DFT results

LAK with a full core hole on r2SCAN geometries run on non-crystalline In-Ga oxide of metal composition In:Ga = 3:1, O atom (of a hydroxyl; neighbours In at 2.25 Å (which has 6 O), In at 2.25 Å (6 O), In at 2.63 Å (6 O); H at 0.972 Å; 0.97 Å from the defect) at interstitial H (charge +1; as a hydroxyl; nearest metals Ga at 2.5 Å, In at 2.5 Å, In at 2.6 Å, In at 2.6 Å and In at 3.1 Å), 1 eV smearing, energy calibration from the experimental ZnO peak position (remark: such values missed their lab check; a learned potential made the glass) finished: onset energy of the oxygen K-edge NEXAFS spectrum at the 0.25 Mb level = 533.61 eV, centre of gravity of the oxygen K-edge X-ray absorption spectrum over 528–548 eV = 538.85 eV, position of the 1st of 2 absorption peaks at the O K edge = 535.6 eV, E_peak (O K-edge XAS, 2nd of 2 peaks) = 538.1 eV
DFT (r2SCAN) run on ruthenium at the coincidence-lattice interface between the (111) face of Ir and the (001) face of TiN, ground-state solute site, one solute per 1.02 nm² of interface, lattice-matched at 16:11 surface cells with a 4.3° twist, TiN strained by 3.6% and 0.3% (remark: an idealized interface, with no sites tried inside the TiN) finished: r_min(Ru–Ir) measured from the solute = 2.65 Å, Bader charge of the ruthenium solute = 0.39 e, V_Voronoi of the Ru solute = 13.9 Å3
r2SCAN+rVV10 run on Ho-doped tetragonal (P42/nmc) HfO2 with Ho on 12.5% of cation sites and compensating vacancies on 3.12% of O sites, unstressed, disorder represented by a single Hf28Ho4O62 quasirandom cell (remark: not checked against measurements; the tetragonal cell is distorted, and is tetragonal only on average; the cell is held, and may deform if free) finished: mean electronic dielectric constant = 4.65
HSE06 on r2SCAN geometries run on a-InGaZnO (In:Ga:Zn = 1:1:4), O vacancy holding one H (charge 0; with one electron trapped on metals) (remark: not checked against measurements; a learned potential made the glass; such forms are almost never the stable ones; most sites may ionize in a larger cell; some sites have a separate and much higher structure than the next lower charge's) finished: mean overall electron spin resonance rms line width due to In, Ga and H hyperfine structure across 11 sites = 234.8 mT, second-moment width √M_2 of the whole EPR spectrum from In, Ga and H hyperfine couplings (lowest of 11 sites) = 5.7 mT, maximum standard deviation of the full EPR spectrum due to In, Ga and H hyperfine coupling among 11 sites = 748.6 mT, SD (1σ) of the rms width of the whole EPR hyperfine pattern (In, Ga and H nuclei, 11 sites) = 272.0 mT